{"formula": "Ca2CN2Cl2", "sg": "C2/m", "xc": "WC", "theoretical E_gap [eV]": 4.56}
{"formula": "V", "sg": "Fddd", "xc": "r2SCAN+SOC", "density of states within about 0.2 eV of the Fermi energy [states/eV per atom]": 1.226, "mean Fermi velocity ⟨v_F⟩ [10⁵ m/s]": 4.052}
{"formula": "K1 Na1 O6 Ta2", "sg": "Fm-3m", "xc": "HSE06+BSE", "E_b (lowest direct exciton) [eV]": 0.474, "index of refraction n at a wavelength of 589 nm accounting for electron-hole attraction": 2.323}
{"formula": "Al1 Co1 Cu1", "sg": "I4mm", "xc": "OFR2", "ΔH_f [eV per atom]": -0.20}
{"formula": "O4 Zr3", "sg": "I4/mmm", "xc": "rVV10", "density of states within about 0.2 eV of the Fermi energy [states/eV per atom]": 0.215}
{"formula": "Hf2 La2 O7", "sg": "C2/m", "xc": "PBEsol", "Debye temperature derived from elastic moduli [K]": 254.6}
{"formula": "Al1 K3 P2", "sg": "Ibam", "case": "+1.6% biaxial strain in the (001) plane", "xc": "PBEsol", "remark": "doubtful", "low-frequency dielectric constant": 11.6}
{"formula": "B2 Ca1 O6 Si1", "sg": "R-3", "xc": "r2SCAN", "lowest zone-center optical phonon frequency (negative if imaginary) [cm⁻¹]": 195.0, "relative permittivity ε_r (electronic contribution, averaged over directions)": 2.968, "static refractive index n(0) averaged over directions": 1.723, "birefringence Δn (n_e − n_o)": -0.088}